Computed values

rev-vdW-DF2 predicts that WOI3 (space group Pnnm) (remark: not checked against measurements; open d shells are described poorly without a U) has a ΔG$_{f}$ at 200 °C (harmonic phonons) relative to solid W, O$_{2}$(g) at 1 bar and I2(g) at 1 bar of -0.611 eV atom⁻¹, a ΔG$_{f}$ at 300 °C (harmonic phonons) relative to solid W, O$_{2}$(g) at 1 bar and I2(g) at 1 bar of -0.546 eV atom⁻¹ and a ΔG$_{f}$ at 400 °C (harmonic phonons) relative to solid W, O$_{2}$(g) at 1 bar and I2(g) at 1 bar of -0.483 eV atom⁻¹. RPBE//r2SCAN+rVV10 gives the etch step (*O)SnF3 + HCl(g) → *OH + SnClF3(g) (HCl breaking the last Sn-O back bond; once the site has reacted with 2 HF; Sn in place of the reacting Si atom; the site also has a dative bond to *OH) on α-cristobalite SiO2(101) with 4.9 single silanols per nm² (1.63 nm² cell) (remark: r2SCAN+rVV10 missed its lab check on barriers; the products lie above the transition state; the saddle covers only part of the step) an E$_{a}$ (from the adsorbed state) of 1.15 eV, a TS energy relative to isolated reactants of 1.02 eV and an overall energy barrier (largest increase from any state to a subsequent one, including desorption) of 1.15 eV.